First-principles data

- a-Si16.2La13.2Ta8.3O41.1N21.2: HSE06 hybrid DFT (remark: a learned potential made the glass) calculated E_gap (incl. tail states) 3.78 eV
- a-Al14.3Si12.4Y10.9O62.5: HSE06 hybrid DFT (remark: a learned potential made the glass) calculated E_gap (incl. tail states) 5.67 eV
- amorphous Si93Y7 oxynitride with 27% N: r2SCAN meta-GGA (remark: a learned potential made the glass) calculated E_gap (incl. tail states) 3.84 eV
- a-Si22.9Ta8.9O68.2: HSE06 hybrid DFT (remark: a learned potential made the glass) calculated E_gap (incl. tail states) 5.36 eV
- a-Mg20.7Si20.7O51.6N7: HSE06 hybrid DFT (remark: a learned potential made the glass) calculated E_gap (incl. tail states) 4.60 eV
- a-Si31.8Al4.8O48.9N14.6: HSE06 hybrid DFT (remark: a learned potential made the glass) calculated E_gap (incl. tail states) 5.07 eV
- a-Mg15.3Si15.3Ta8.7O46.7N14: HSE06 hybrid DFT (remark: a learned potential made the glass) calculated E_gap (incl. tail states) 3.96 eV
- a-Si27.6Y7.8O60.1N4.5: HSE06 hybrid DFT (remark: a learned potential made the glass) calculated E_gap (incl. tail states) 5.08 eV
- a-La17.4Si17Ti1.8O63.8: HSE06 hybrid DFT (remark: a learned potential made the glass) calculated E_gap (incl. tail states) 5.31 eV
- a-Si21.4La8.9Al5.4O64.3: r2SCAN meta-GGA (remark: a learned potential made the glass) calculated E_gap (incl. tail states) 4.45 eV
- a-Si23.7La9Al6.2O42.8N18.3: HSE06 hybrid DFT (remark: a learned potential made the glass) calculated E_gap (incl. tail states) 4.31 eV
- a-Si26.4Y7Al5.4O40.3N20.8: r2SCAN meta-GGA (remark: a learned potential made the glass) calculated E_gap (incl. tail states) 3.50 eV
- amorphous La/Al-doped SiO2 (15 cation % La and 9 cation % Al): HSE06 hybrid DFT (remark: a learned potential made the glass) calculated E_gap (incl. tail states) 5.58 eV
- a-Al14.3Si12.4La10.9O62.5: r2SCAN meta-GGA (remark: a learned potential made the glass) calculated E_gap (incl. tail states) 4.44 eV
- a-Al14.7Si12Y10.9O62.4: r2SCAN meta-GGA (remark: a learned potential made the glass) calculated E_gap (incl. tail states) 4.51 eV
- a-Si16.2La13.6Al7O63.2: HSE06 hybrid DFT (remark: a learned potential made the glass) calculated E_gap (incl. tail states) 5.62 eV